Simulation summary

With PBEsol, we obtain for GB diffusion of Pd in the Σ5 (210)[001] symmetric tilt GB of fcc Cu (remark: the same calculation in r2SCAN missed its lab check) a solute segregation energy from the preferred site in bulk copper (negative for binding) of -0.32 eV.